First-principles data

We ran r²SCAN on tetragonal NiBe3Cd4Sn8P16 in I-4, #82 and found that its ρ is 4.54 g cm⁻³, its E_compound − E_competing phases is 58 meV per atom and its E_coh per atom is 3.33 eV per atom.

We ran HSE on trigonal SrNiTeO6 in P312, #149 and found that its calculated minimum direct band gap is 3.29 eV.

We ran r²SCAN on the cubic ScNi2 (331) surface in Fd-3m, #227 (nonmagnetic calculation) and found that its work function Φ is 3.65 eV.

When orthorhombic ZrWSi in Pnma, #62 is calculated with PBEsol, from the Fermi surface, the average plasma frequency ω_p is 3.26 eV.

We ran r2SCAN+rVV10 on cubic ordered Mg0.25Zn0.75S in P-43m, #215 and found that its cell volume per atom is 20.1 Å³ per atom.

We ran r²SCAN on trigonal EuY in P-3m1, #164 and found that its Wulff-averaged surface energy is 0.729 J/m², its largest {hkl} Wulff area fraction is 23 %, its Wulff shape flatness is 1.18, its Wulff shape elongation is 1, its sphericity Ψ of the equilibrium particle shape is 0.95 and its formation energy E_f of 5 nm NPs is 0.231 eV per atom.

When monoclinic Be15SnTe8S8 in C2, #5 is calculated with r²SCAN, the electronic contribution to the dielectric constant from r2SCAN is 6.97.

When monoclinic AgCdInS3 in Cm, #8 is calculated with evGW0 from r2SCAN, the minimum direct band gap (evGW0) is 1.44 eV.